Computed values

HSEsol predicts that dihafnium silicide (space group I4/mcm, No. 140) (+2.4% isotropic strain within the (001) plane) has a volume of 19 Å³/atom.
HSE06 hybrid DFT gives Ga5As4Sb (space group I-4m2, No. 119) an average electron effective mass of 0.05 m₀.